Computed values

Task: estimate the LAK on r2SCAN+rVV10 geometries result for Se-site-doped 2H-MoSe2 (P63/mmc) with an atomic ratio Ge/(Se + Ge) of 2.08% (6.7×10²⁰ cm⁻³) (ordered uncharged dopants in a bulk layered crystal, r2SCAN+rVV10-optimized lattice of the undoped material, spin-orbit effects ignored) (remark: not checked against measurements; the valence band edge is ill-defined).
Answer: computed centroid of the Ge p-derived gap state above the VBM 0.46 eV, computed minimum energy of the Ge p in-gap band above the VBM 0.40 eV, computed maximum energy of the Ge p level in the gap above the VBM 0.57 eV, filling fraction of the gap level with Ge p character 0.0 % and Ge localization of the in-gap Ge-p level 28 %